DFT results

TaNbN2 [P4/mmm] was studied in SCAN, where its average Fermi velocity equals 9.056 10⁵ m/s.
Within DFT (r2SCAN), Ti [P6/mmm] (at 8 GPa) is found to have an average Fermi velocity of 2.468 10⁵ m/s.
rhombohedral MgAg [R-3m, rhombohedral] was studied in LAK (remark: doubtful), where its average Fermi velocity equals 12.10 10⁵ m/s.
orthorhombic PtRhMo2 [Pmm2, orthorhombic] (ε_biax = +1.6% in the (100) plane) was studied in RPBE (remark: doubtful), where its average Fermi velocity equals 4.080 10⁵ m/s.
Within DFT (PBE), B19 WIr [Pmma] (remark: doubtful) is found to have an average Fermi velocity of 5.531 10⁵ m/s.
L12 TiPt3 [Pm-3m] (+1% biaxial strain in the (110) plane) was studied in DFT (PBE), where its average Fermi velocity equals 2.731 10⁵ m/s, its energy relative to the unstrained structure equals 4.382 meV per atom and its mean in-plane normal stress in the tension-positive convention equals 4.434 GPa.
trigonal Mn2PCl [P3m1, trigonal] was studied in DFT (LDA), where its average Fermi velocity equals 1.586 10⁵ m/s and its largest atomic spin magnetic moment equals 3.876 μB.
Within AM05, cubic CdAg [Pm-3m, cubic] (remark: doubtful) is found to have an average Fermi velocity of 14.45 10⁵ m/s.
cubic NiCoSi [F-43m, cubic] was studied in DFT (LDA), where its average Fermi velocity equals 2.143 10⁵ m/s.
NiAs-type scandium monotelluride (ε_biax = +2% in the (0001) plane) was studied in DFT (LDA) (remark: doubtful), where its average Fermi velocity equals 3.374 10⁵ m/s.
orthorhombic GaSnGe2 [Pmm2, orthorhombic] (with the lattice vectors of SnSiGe2) was studied in DFT (LDA), where its average Fermi velocity equals 9.001 10⁵ m/s.
tetragonal VMoN2 [P4/mmm, tetragonal] (pressurized to 20 GPa) was studied in WC, where its average Fermi velocity equals 4.734 10⁵ m/s.
tetragonal NiPt2Fe [P4/mmm, tetragonal] was studied in DFT (PBEsol), where its average Fermi velocity equals 3.488 10⁵ m/s, its spin polarisation near the Fermi level equals -53.65 % and its largest atomic spin magnetic moment equals 3.101 μB.
hexagonal ZrSe [P63/mmc, hexagonal] (with the lattice vectors of ZrTe) was studied in LAK (remark: doubtful), where its average Fermi velocity equals 3.070 10⁵ m/s.
hcp nickel [P63/mmc, hexagonal] was studied in WC+SOC (remark: doubtful), where its average Fermi velocity equals 1.980 10⁵ m/s.
Within AM05, NaTiNBr [R3m] (+3% biaxial strain in the (0001) plane, other dimensions held) is found to have an average Fermi velocity of 1.384 10⁵ m/s, a largest atomic spin magnetic moment of 0.885 μB, an energy relative to the unstrained structure of 19.13 meV per atom and a mean in-plane normal stress in the tension-positive convention of 6.041 GPa.
CuAl3 [P4/mmm] was studied in DFT (PBEsol) (remark: doubtful), where its average Fermi velocity equals 11.06 10⁵ m/s.
Within DFT (PBEsol), rhombohedral Sn2GeSi [R3m, rhombohedral] (ε_[0001] = -2%, uniaxial) (remark: doubtful) is found to have an average Fermi velocity of 4.519 10⁵ m/s.
Within LAK, orthorhombic NiCoGeSi [Pmm2, orthorhombic] (ε_biax = -3% in the (100) plane, all other strains zero) is found to have an average Fermi velocity of 3.243 10⁵ m/s.
Within DFT (PBEsol), rhombohedral TiBaPCl [R3m, rhombohedral] (with the lattice vectors of BaHfPCl) is found to have an average Fermi velocity of 1.332 10⁵ m/s.
hexagonal VTaC2 [P-6m2, hexagonal] was studied in optB88-vdW (remark: doubtful), where its average Fermi velocity equals 3.549 10⁵ m/s.
Within DFT (PBEsol), rhombohedral AgSbTeSe [R3m, rhombohedral] (with the lattice vectors of AuSbTeSe) is found to have an average Fermi velocity of 6.135 10⁵ m/s.
L10 AuCu [P4/mmm] was studied in MS2 (remark: doubtful), where its average Fermi velocity equals 11.05 10⁵ m/s.
Within DFT (PBEsol), rhombohedral nickel trialuminide (NiAl3) [R-3m, rhombohedral] (ε_biax = +1.5% in the (0001) plane) (remark: doubtful) is found to have an average Fermi velocity of 6.206 10⁵ m/s and an energy relative to the unstrained structure of 3.354 meV per atom.